Calculated properties

formula	space group	case	theory	remark	result
K4P2O6·4H2O	Cc	(110) surface	r²SCAN+rVV10	may be polar	surface energy per unit area 0.49 J/m^2
(111)-oriented half-Heusler LiMgSb surface	-	-	r2SCAN	perhaps lowered by a distortion	surface energy per unit area 0.02 J/m^2
Tm6IO12	#148	-	r2SCAN	4f moments left out; the magnetic order is undecided	net magnetization 0.05 μB/atom
strontium oxychloride (Sr4OCl6)	#186	-	diffusion Monte Carlo on cohesion (with LDA's fixed nodes, against r²SCAN)	-	cohesive energy correction ΔE_coh from diffusion quantum Monte Carlo -0.01 eV/atom
(001)-oriented CuSbSe surface	#31	-	r²SCAN+rVV10	-	surface energy per unit area 0.55 J/m^2
nickel chromate (NiCrO4)	#63	-	PBEsol+DMFT at 600 K	-	relative DMFT spectral weight of the magnetic ions at the poorer gap edge (taken as 0 for no gap or a gap set by a wide band) 6 %
orthorhombic nickel germanide	#62	-	r2SCAN	-	mass density 8.20 g/cm³; decomposition energy ΔEd (compound minus competing phases) -38 meV atom⁻¹; cohesive energy 4.53 eV/atom; DOS at the Fermi level 0.29 per eV per atom
DyNiZn	Pnma	double counting: fixed, bands: pbesol, kelvin: 600	PBEsol+DMFT at 600 K with a fixed double counting, paramagnetic	4f levels left out; 4f moments left out	calculated paramagnetic-phase band gap from dynamical mean-field theory 0.0 eV; DMFT mass enhancement 1.08; DMFT Sommerfeld coefficient Cel/T per formula unit 4.5 mJ/(mol K²); largest long-lived local moment along one axis in paramagnetic DMFT 0.03 μ_B; largest equal-time local moment ⟨m_z²⟩^(1/2) from dynamical mean-field theory (DMFT) 0.96 μ_B
(211)-oriented Heusler Fe2VSi surface	-	-	r2SCAN	-	surface energy per unit area 2.72 J/m^2
CuGaSeS	#24	-	r²SCAN's harmonic phonons	-	band-gap ZPR (fixed lattice, r2SCAN phonons) -42 meV; electron–phonon band gap shift at 300 K from r2SCAN phonons, excluding thermal expansion -64 meV
L12 Ni3Ge	-	-	r2SCAN	-	bulk modulus B0 215 GPa
Mg2ZnS3	#9	-	r2SCAN	-	net magnetization 0.00 μB/atom
MnAl3	#139	-	r2SCAN	-	net magnetization 0.00 μB/atom
hollandite-type RbCr4O8	-	-	r²SCAN+U	-	largest atom-resolved magnetic moment 2.01 μ_B; Js 0.73 T; unsigned degree of spin polarisation at EF 100 %; FM stabilisation energy against the most favourable competing order 30 meV per magnetic atom
Ba3VO6	P-1	-	r2SCAN	-	average volume per atom 17.0 Å³ per atom
NdFeSi3	#107	-	r2SCAN	-	γ at τ_max 30 %; theoretical shear strength of the (001) planes in the a direction 12.1 GPa